Crystal, Space group, Method, Result
AuSc3O6, "Pbca, no. 61", hybrid DFT (HSE06), calculated least direct gap 2.58 eV
Mo2Fe3Si, "P63/mmc, no. 194", OFR2, volume 12.2 Å³/atom